Calculated properties

- H2S adsorbed on bare β-Si3N4(0001), coverage 0.67 per nm², intact: HSE06-D3//r2SCAN+rVV10 (remark: not checked against measurements; the surface is metastable, as it has a lower form; at best metastable, as a reacted form is lower in r2SCAN+rVV10) adsorption energy (negative if bound) -1.61 eV
- 8-formula-unit SrTiO₃ perovskite supercell with 1 Ge substituted for Ti, stress-free, space group R-3, pseudocubic axes a ≤ b ≤ c: LDA (remark: the same calculation in PBEsol on the r2SCAN+rVV10 structure missed its lab check; its symmetry isn't settled) optical permittivity along a 6.03, optical permittivity along b 6.03, optical permittivity along c 6.03
- initially bare AlN(10-10), after adsorbing 1.1 HCl per nm², reaction HCl(g) → HCl(surface, split or whole), 0.93 nm² cell: HSE06//r2SCAN+rVV10 (remark: not checked against measurements) mean reaction energy (from zero up to this coverage) -3.27 eV
- OH-terminated amorphous HfO₂ (6.7 OH nm⁻²), reaction O-H* + Hf(MeCp)2Me(OMe) → O-Hf(MeCp)2(OMe)* + CH4 (Hf(MeCp)2Me(OMe) = methoxo(methyl)bis(methylcyclopentadienyl)hafnium) at a full inhibitor layer of acetylacetone (enol) (bound by Hacac + OH* → C5H7O2* + H2O; 3.3 per nm²), 1.19 nm² cell: r2SCAN+rVV10 (remark: not checked against measurements; a surface atom is drawn up, over an unknown barrier; one patch of a glass that a learned potential made; the separated products may be too high) reaction energy (from the separated reactants to the separated products) 0.26 eV
- the aqueous cleavage of the Si-O bond of Si(OH)F2-OSiH3 (a cluster model of SiO2) by two HF, 3 further explicit waters, etchant at 1 mol/L, its parts already together, associative path: DLPNO-CCSD(T)/CBS//B3LYP-D4 plus ωB97M-V/SMD solvation (remark: this method missed its lab check) Gibbs energy barrier at 25 °C (largest rise from the reactants or any minimum reached first) 47.0 kJ/mol, log10 of the Eyring rate per bond in s⁻¹ (25 °C, 1 mol/L of preassociated etchant) 4.6
- clean Ru(0001) surface, reaction Ru(tmm)(CO)3 → C7H5O3Ru* + H* (by C-H scission; Ru(tmm)(CO)3 = tricarbonyl(trimethylenemethane)ruthenium) at a full inhibitor layer of 1-hexyne (bound by BuCCH → C6H9* + ½ H2; 6.3 per nm²), less one molecule per cell,, 1.57 nm² cell, gas at 10 Pa: transition-state theory on r2SCAN+rVV10 (remark: not checked against measurements; with estimated vibrations) Arrhenius activation energy of the reaction from the adsorbed state (250 °C) 2.28 eV, log10 of the prefactor of the reaction from the adsorbed state in s⁻¹ (250 °C) 12.5, log10 of the rate constant of the reaction from the adsorbed state in s⁻¹ (250 °C) -9.5, log10 of the reverse rate constant in s⁻¹ (250 °C) 10.2, log10 of the reaction probability per collision (250 °C) -23.9
- TiN(001)–monoclinic ZrO₂(010)–TiN(001) sandwich structure, Ti atom (bonded to 6 N at 2.09 to 2.15 Å; 4.2 Å into the electrode from the electrode's outer plane) in a stack: LAK ΔSCF on r2SCAN geometries (remark: atoms' shifts narrowly missed their lab check; one small model of the interface; the stack has a lower, rebuilt form; the stack's own moments are left out) core-level Ti 2p3/2 binding energy (from the Fermi level, calibrated to one measured line) 455.00 eV, core-level Ti 2p binding-energy shift (relative to the mean line inside the electrode) 0.01 eV
- elementary step SiCl₂F₂* + * → SiCl₂F* + F* on Mo₃Si(110) with Si termination: RPBE//rev-vdW-DF2 (remark: not checked against measurements) reaction energy (each species adsorbed separately) -0.54 eV